crystal & symmetry & system & method & remark & highest phonon wavenumber at q = 0 (without LO–TO splitting) [cm⁻¹] \\
\hline
Ca₂Cu₂SiGe & No. 187 & cell parameters taken from Ca₂Zn₂SiGe & GGA-PBEsol & without LO-TO splitting & 258 \\